DFT results

Formula  Space group  System  Functional  N↑ − N↓ in the atom's Voronoi cell [electrons]
monoclinic hafnium oxide  P21/c, no. 14  lutetium–titanium complex (Lu(Hf)–Ti(Hf)), charge 0, spin 1/2, about C1 symmetry, nucleus: Lu with 7 O at 2.14 to 2.33 Å, part of the defect, 3.91 Å from the atom with the most spin  r²SCAN on HSE06 geometries  0.002